First-principles data

Li3LaSe3 (space group R-3) by r2SCAN → average volume per atom 24.1 Å³ per atom
HfZrNi2Pd2In2 (space group P-4m2) by r2SCAN → average net Bader charge per Hf atom 1.65 e, average net Bader charge per Zr atom 1.62 e, average net Bader charge per Ni atom -0.71 e, average net Bader charge per Pd atom -1.10 e, average net Bader charge per In atom 0.18 e
Pt6Cu5Ge (space group Cmmm) by r2SCAN → principal component of the electric field gradient at the germanium site -3.12 ×10²¹ V/m², germanium electric field gradient (EFG) asymmetry parameter 0.92, Ge NQCC (absolute value) 14.8 MHz, highest-frequency Ge NQR line 2.29 MHz
MgGaMoO4 (space group Imma) by HSE06 → largest magnitude of the magnetisation integrated over one Mo-centred atomic sphere 1.60 Bohr magnetons
CoPd3Ge4 (space group Pm) by r2SCAN → average Bader volume of Pd 16.9 Å³, average Bader volume of Co 12.2 Å³, average Bader volume of Ge 15.0 Å³
CaV(CO3)2 (space group R-3) by r2SCAN+U → stiffness matrix element C11 205 GPa, stiffness matrix element C12 81.8 GPa, stiffness matrix element C13 71.4 GPa, stiffness matrix element C33 107 GPa, stiffness matrix element C44 44.8 GPa, stiffness matrix element C14 26.9 GPa
Sr2CaRh3O8 (space group R3m) by r2SCAN → calculated E_g^dir 0.08 eV
Rb2TlNpO6 (space group I4/mmm) by HSE06 → calculated E_g^dir 3.04 eV, bandgap calculated with spin–orbit coupling (SOC) 2.60 eV, calculated smallest direct gap including spin–orbit coupling (SOC) 2.67 eV
HfZr2IrAu2In3 (space group Amm2) by r2SCAN → reflectance at a wavelength of 450 nm 45 %, reflectance at a wavelength of 550 nm 52 %, reflectance at a wavelength of 633 nm 53 %, reflectance at a wavelength of 650 nm 52 %
Co4Ni15Al (space group P4/mmm) by r2SCAN → NN Co–Ni separation 2.46 Å, NN Ni–Al separation 2.47 Å
CrMnRu2 (space group Amm2) by r2SCAN → principal component of the electric field gradient at the chromium site 1.64 ×10²¹ V/m², chromium electric field gradient (EFG) asymmetry parameter 0.15, Cr NQCC (absolute value) 5.96 MHz, highest-frequency Cr NQR line 2.99 MHz, principal component of the electric field gradient at the manganese site 2.99 ×10²¹ V/m², manganese electric field gradient (EFG) asymmetry parameter 0.03
Fe2OF3 (space group Cmcm) by r2SCAN+U shifted to the HSE06 gap → refractive index n_a at 589 nm 1.79, refractive index along the b axis at 589 nm 1.96, real part of the refractive index for E ∥ c at 589 nm 2.09